Simulation summary

We ran r2SCAN on CrB-type LaGa (1 0 0) (6.7-Å-thick slab) and found that its surface energy σ is 1.1 J/m2. We ran r²SCAN+SOC on AlNbC2 (11-20) (R-3m) (9.3-Å-thick slab) and found that its surface energy σ is 2.8 J/m2. When the (001) surface of rock-salt KBr (Fm-3m) (16.4 Å film) is calculated with PBEsol+D3(BJ), the surface energy σ is 0.3 J/m2. When Au8Sn (0 0 1) (I4/mmm) (8.2-Å-thick slab) is calculated with HSE06 (remark: doubtful: it includes the strain energy of another functional's geometry), the surface energy σ is 0.9 J/m2.